First-principles data

Within DFT-r2SCAN, Rh migration by the vacancy mechanism in IrSi [Pnma] (on Ir's site, paired with a vacancy of Ir, axes b < a < c) (remark: not checked against measurements) is found to have a solute-vacancy binding energy (positive if they attract) of 0.01 eV.

Vacancy-mediated migration of bismuth in niobium nitride Nb2N [P-31m] (on Nb's site, paired with a vacancy of Nb) was studied in PBEsol on r²SCAN geometries (remark: not checked against measurements; the host rearranges differently round the pair and the lone vacancy), where its solute-vacancy binding energy (positive if they attract) equals 1.67 eV.

Vacancy-mediated migration of tin in zirconium silicide ZrSi2 [Cmcm] (on Si's site, paired with a vacancy of Si, axes c < a < b) was studied in DFT-r2SCAN (remark: not checked against measurements), where its solute-vacancy binding energy (positive if they attract) equals 0.04 eV.

Vacancy-mediated migration of molybdenum in zirconium carbide ZrC [Fm-3m] (on Zr's site, paired with a vacancy of Zr) was studied in DFT-r2SCAN (remark: not checked against measurements), where its solute-vacancy binding energy (positive if they attract) equals 0.85 eV.

Vacancy-mediated migration of platinum in molybdenum phosphide MoP [P-6m2] (on P's site, paired with a vacancy of P) was studied in DFT-r2SCAN (remark: not checked against measurements), where its solute-vacancy binding energy (positive if they attract) equals 0.19 eV.

Within optB86b-vdW on r²SCAN geometries, vacancy-mediated migration of vanadium in intermetallic NiAl [Pm-3m] (on Al's site, paired with a vacancy of Al) (remark: not checked against measurements; in the lowest pair an atom of Ni has filled the Al vacancy and left its own site empty) is found to have a solute-vacancy binding energy (positive if they attract) of 0.14 eV.

Vacancy-mediated migration of beryllium in molybdenum carbide MoC [P-6m2] (on Mo's site, paired with a vacancy of Mo) was studied in optB86b-vdW on r²SCAN geometries (remark: not checked against measurements), where its solute-vacancy binding energy (positive if they attract) equals 0.41 eV.

Within RPBE on r²SCAN geometries, Cu migration by the vacancy mechanism in TiSi [Pnma] (on Ti's site, paired with a vacancy of Ti, axes b < c < a) (remark: not checked against measurements) is found to have a solute-vacancy binding energy (positive if they attract) of 0.24 eV.

Vacancy-mediated migration of rhenium in intermetallic NbAl3 [I4/mmm] (starting from Re on Al's site and a vacancy of Al, whose lowest pair has Re moved to Nb's site) was studied in DFT-r2SCAN (remark: not checked against measurements; the host rearranges differently round the pair and the lone vacancy), where its solute-vacancy binding energy (positive if they attract) equals 0.97 eV.

Within DFT-r2SCAN, Si migration by the vacancy mechanism in TaB2 [P6/mmm] (on Ta's site, paired with a vacancy of Ta) (remark: not checked against measurements; the ideal crystal is unstable in this method; the host rearranges differently round the pair and the lone vacancy) is found to have a solute-vacancy binding energy (positive if they attract) of 0.81 eV.

Li migration by the vacancy mechanism in RhAl [Pm-3m] (on Al's site, paired with a vacancy of Al) was studied in optB86b-vdW on r²SCAN geometries (remark: not checked against measurements; may not be converged with the cell's size), where its solute-vacancy binding energy (positive if they attract) equals -0.18 eV.

Within PBEsol on r²SCAN geometries, vacancy-mediated migration of osmium in tantalum carbide TaC [Fm-3m] (on Ta's site, paired with a vacancy of Ta) (remark: not checked against measurements) is found to have a solute-vacancy binding energy (positive if they attract) of 0.29 eV.